{"formula": "CaRh3Si2", "sg": "P6/mmm", "xc": "r²SCAN", "magnetic moment [μB/atom]": 0.00}
{"formula": "Be2SnSiP4", "sg": "I-4", "xc": "r²SCAN", "V/N [A^3/atom]": 18.2}
{"formula": "Y₁₇Bi₆ScO₃₆ (010) surface", "sg": "P1", "xc": "r²SCAN", "surface energy [J/m^2]": 0.99}
{"formula": "HfTa₁₁Si₂₄", "sg": "C2", "xc": "r²SCAN", "G [GPa]": 151, "modulus of elasticity [GPa]": 359}
{"formula": "TiSnSe3", "sg": "Pnma", "xc": "HSE06+D3", "E_f [eV atom⁻¹]": -0.94}
{"formula": "CsLuZnS₃", "sg": "Cmcm", "xc": "r²SCAN", "hydrogenic donor binding energy [meV]": 153.3, "donor Bohr radius [Å]": 4.96, "static dielectric constant for point-charge screening": 10.1}
{"formula": "La₃PdCu₅", "sg": "P-62m", "xc": "r²SCAN", "magnetic moment [μB/atom]": 0.00}
{"formula": "Zr₂Ga₃C₄", "sg": "P6₃/mmc", "xc": "r²SCAN", "V/N [A^3/atom]": 12.4}
{"formula": "Sc₆CoTe₂ (10-10) surface", "sg": "P-62m", "xc": "r²SCAN", "surface energy [J/m^2]": 0.75}
{"formula": "ScFe₃Si₂", "sg": "Pmmn", "xc": "r²SCAN", "bulk modulus B [GPa]": 140}
{"formula": "C6H4B2O4", "sg": "Pbca", "case": "N on O's site", "xc": "the study of a defect (r²SCAN+rVV10, along one configuration coordinate)", "Huang-Rhys factor of the defect": 5.6, "room-temperature spectral width of the acceptor emission [eV]": 0.627}
{"formula": "B2AsP", "sg": "I-42d", "case": "(101) surface", "xc": "r²SCAN", "remark": "may be polar", "surface energy [J/m^2]": 1.99}
{"formula": "BeB2C2", "sg": "Pmmn", "case": "(010) surface", "xc": "r²SCAN+rVV10", "electron affinity E_ea calculated with a semilocal XC functional [eV]": 3.33, "depth of the valence band maximum below the vacuum level in semilocal DFT [eV]": 3.71}
{"formula": "BaAuTl₃", "sg": "I4mm", "xc": "r²SCAN", "magnetic moment [μB/atom]": 0.00}
{"formula": "LaPt₅Ge₂", "sg": "I4/mmm", "xc": "r²SCAN", "magnetic moment [μB/atom]": 0.00}
{"formula": "Ba3Ta4O12", "sg": "P4/mmm", "xc": "r²SCAN", "bulk modulus B [GPa]": 204}